With a calculation of masses (PBEsol's bands fitted to HSE06's, with spin-orbit coupling), we obtain for LiAsTe2 (space group R-3m) (carriers: holes) an avg. m_h* at the HSE06 level of 0.40 m_e, a smallest principal hole effective mass (HSE06) of 0.31 m_e, a HSE06 hole effective mass along the heaviest direction of 0.88 m_e, a density of states effective mass of holes calculated with the HSE06 hybrid functional of 2.39 m_e, an assured DOS mass m_d* for holes from HSE06 of 1.69 m_e and a valence band complexity factor N_v*K* from HSE06 of 14.8.
Calculations on Ga2CaN2 (space group P6_3/mmc) with HSE06 with spin-orbit coupling where it matters, averaged at 300 K yield an avg. m_h* at the HSE06 level of 0.41 m_e.
With a calculation of masses (PBEsol's bands fitted to HSE06's, with spin-orbit coupling), we obtain for WO2 (space group P6_3/mmc) an avg. m_h* at the HSE06 level of 0.46 m_e, a valence band complexity factor N_v*K* from HSE06 of 1.3, a density of states effective mass of holes calculated with the HSE06 hybrid functional of 0.54 m_e, a smallest principal hole effective mass (HSE06) of 0.34 m_e, a HSE06 hole effective mass along the heaviest direction of 1.57 m_e and a minimum vertical separation between the two highest valence bands near the VBM (HSE06) of 0.40 eV.
Calculations on ZnMoN2 (space group P63mc) (carriers: both) with HSE06 with spin-orbit coupling where it matters, averaged at 300 K yield an avg. m_h* at the HSE06 level of 0.59 m_e.
Calculations on BaLi2P2 (space group I4/mmm) with a calculation of masses (PBEsol's bands fitted to HSE06's, with spin-orbit coupling) yield an avg. m_h* at the HSE06 level of 0.55 m_e, a valence band complexity factor N_v*K* from HSE06 of 6.1, a density of states effective mass of holes calculated with the HSE06 hybrid functional of 1.86 m_e, a smallest principal hole effective mass (HSE06) of 0.34 m_e, a HSE06 hole effective mass along the heaviest direction of 0.82 m_e and a minimum vertical separation between the two highest valence bands near the VBM (HSE06) of 0.03 eV.
With a calculation of masses (PBEsol's bands fitted to HSE06's, with spin-orbit coupling), we obtain for Mg2BaSb2 (space group I4/mmm) (carriers: holes) an avg. m_h* at the HSE06 level of 0.51 m_e, a smallest principal hole effective mass (HSE06) of 0.20 m_e, a HSE06 hole effective mass along the heaviest direction of 2.18 m_e, a density of states effective mass of holes calculated with the HSE06 hybrid functional of 1.05 m_e, an assured DOS mass m_d* for holes from HSE06 of 1.05 m_e and a valence band complexity factor N_v*K* from HSE06 of 3.
With a calculation of masses (PBEsol's bands fitted to HSE06's, with spin-orbit coupling), we obtain for Mg2BaP2 (space group I4/mmm) (carriers: holes) an avg. m_h* at the HSE06 level of 0.56 m_e, a smallest principal hole effective mass (HSE06) of 0.33 m_e, a HSE06 hole effective mass along the heaviest direction of 0.87 m_e, a density of states effective mass of holes calculated with the HSE06 hybrid functional of 1.51 m_e, an assured DOS mass m_d* for holes from HSE06 of 1.51 m_e and a valence band complexity factor N_v*K* from HSE06 of 4.5.
With HSE06 with spin-orbit coupling where it matters, averaged at 300 K, we obtain for ZnBaRaN2 (space group P4/nmm) an avg. m_h* at the HSE06 level of 0.94 m_e.
With HSE06 with spin-orbit coupling where it matters, averaged at 300 K, we obtain for Ba4ZnSn2WO12 (space group P4/mmm) (carriers: holes) an avg. m_h* at the HSE06 level of 0.69 m_e.